Simulation summary

With DFT-r2SCAN, we obtain for Nb3As2S2 [P63/mmc] a ΔE_f of -0.96 eV per atom. With DFT-HSE06, we obtain for Al16Ti7MoO40 [Pmm2] a ΔE_f of -3.08 eV per atom. With DFT-HSE06, we obtain for tetragonal ZnBeS2 [P41212] a ΔE_f of -1.02 eV per atom. Calculations on monoclinic GdY7Si8O28 [P2] with DFT-r2SCAN yield a ΔE_f of -3.50 eV per atom. Calculations on orthorhombic Cu3VSe4 [Pmn21] with DFT-r2SCAN yield a ΔE_f of -0.49 eV per atom. Calculations on kukharenkoite-(La) (Ba2La(CO3)3F) with DFT-r2SCAN yield a ΔE_f of -2.64 eV per atom. With DFT-r2SCAN, we obtain for GaTaO4 [I41md] a ΔE_f of -2.65 eV per atom. With DFT-r2SCAN, we obtain for Ca5Ga2 [C2/c] a ΔE_f of -0.34 eV per atom. With DFT-r2SCAN, we obtain for monoclinic Nb32Ge15C [Cm] a ΔE_f of -0.47 eV per atom. With r²SCAN+rVV10, we obtain for Ba9Ir2 [Im-3] a ΔE_f of -0.07 eV per atom. Calculations on monoclinic La47Ni15ZnC [Cm] with DFT-r2SCAN yield a ΔE_f of -0.16 eV per atom. Calculations on rhombohedral Hf2Zr2Tl2C3 [R-3m] (without spin polarization) with DFT-r2SCAN yield a ΔE_f of -0.78 eV per atom. With PBE0, we obtain for monoclinic Sr16Hf7VO32 [P2/m] a ΔE_f of -3.23 eV per atom. Calculations on rhombohedral Li4AlO2 [R-3m] with DFT-r2SCAN yield a ΔE_f of -1.63 eV per atom. With r²SCAN+rVV10, we obtain for BiScSnO6 [P42nm] a ΔE_f of -2.12 eV per atom. With DFT-r2SCAN, we obtain for monoclinic Ba3Sr2Sc4NbO13 [P2/m] a ΔE_f of -3.36 eV per atom.